Simulation summary

With DFT-r2SCAN, we obtain for monoclinic Bi4LiNb3O14 in C2/c a high-frequency dielectric constant ε_∞ (r2SCAN) of 5.82.

With DFT-r2SCAN, we obtain for CuAu-I ordered In0.5Ga0.5As a high-frequency dielectric constant ε_∞ (r2SCAN) of 12.21.

With DFT-r2SCAN, we obtain for monoclinic K3O6SbSr2 in C2/m a high-frequency dielectric constant ε_∞ (r2SCAN) of 3.13.

With DFT-r2SCAN, we obtain for orthorhombic Al2O4Pb in Ama2 a high-frequency dielectric constant ε_∞ (r2SCAN) of 3.46.

With DFT-r2SCAN, we obtain for rhombohedral HI2Tb in R3m a high-frequency dielectric constant ε_∞ (r2SCAN) of 4.85.

Calculations on Cu2SO4 in Fddd with DFT-r2SCAN yield a high-frequency dielectric constant ε_∞ (r2SCAN) of 3.76.

With DFT-r2SCAN, we obtain for AgPO4 in C2/c a high-frequency dielectric constant ε_∞ (r2SCAN) of 5.42.

Calculations on orthorhombic AlAs3Ca3 in Pnma with DFT-r2SCAN yield a high-frequency dielectric constant ε_∞ (r2SCAN) of 8.44.

With DFT-r2SCAN, we obtain for NaReO4 in I41/a a high-frequency dielectric constant ε_∞ (r2SCAN) of 3.02.

With DFT-r2SCAN, we obtain for orthorhombic Cd2MgO3 in Cmc2_1 a high-frequency dielectric constant ε_∞ (r2SCAN) of 4.28.

With DFT-r2SCAN, we obtain for monoclinic Al2Cu2STe3 in C2 a high-frequency dielectric constant ε_∞ (r2SCAN) of 8.08.

With DFT-r2SCAN, we obtain for cubic AcGaO3 in Pm-3m a high-frequency dielectric constant ε_∞ (r2SCAN) of 4.49.